Computed values

r2SCAN run on orthorhombic SnCaSrO4 [Cmcm, orthorhombic] finished: electron effective mass = 0.37 electron masses
PBEsol run on cubic PdNa2H6 [Fm-3m, cubic] finished: electron effective mass = 0.41 electron masses
PBEsol run on hexagonal Li6AsSb [P-6m2, hexagonal] finished: electron effective mass = 0.28 electron masses
r2SCAN+SOC run on Na3Ba3As2Bi [P-62m] finished: electron effective mass = 0.20 electron masses
PBEsol run on tetragonal rubidium hexaiodopalladate(IV) [I4/m, tetragonal] (remark: doubtful: it relaxed to a cell whose proportions differ from the given one's by over 8%) finished: electron effective mass = 0.67 electron masses
HISS run on orthorhombic ScLuS2Br2 [Pmm2, orthorhombic], freestanding sheet, layer number N = 1 finished: electron effective mass = 1.15 electron masses
HSE06 run on monoclinic Pb4O2SBr2 [C2/m, monoclinic], freestanding sheet, 2 monolayers finished: electron effective mass = 0.28 electron masses
LDA run on hexagonal In2SeS [P63mc, hexagonal], freestanding sheet, 4 monolayers finished: electron effective mass = 0.15 electron masses
r2SCAN+D3(BJ)-ATM run on monoclinic Al3B5N5P3 [Cm, monoclinic] finished: electron effective mass = 0.89 electron masses
PBEsol run on Al2SiTe [I-42d] (remark: doubtful) finished: electron effective mass = 0.33 electron masses
r2SCAN run on monoclinic Pb2Cs2STe2 [C2/m, monoclinic] finished: electron effective mass = 0.65 electron masses
r2SCAN+D3(BJ) run on orthorhombic GaAlBaSe4 [Ama2, orthorhombic] finished: electron effective mass = 0.44 electron masses
r2SCAN run on rhombohedral PbPdF6 [R-3m, rhombohedral] finished: electron effective mass = 0.72 electron masses
PBEsol+D3 run on orthorhombic Li8O2Br3Cl [Amm2, orthorhombic] finished: electron effective mass = 0.42 electron masses
TASK run on tetragonal GaCdZnLiSe4 [I-4, tetragonal] finished: electron effective mass = 0.23 electron masses
r2SCAN run on monoclinic Ga2Sr4SiGeN2 [Pm, monoclinic] (remark: doubtful: the gap is so narrow that the bands may be inverted) finished: electron effective mass = 1.04 electron masses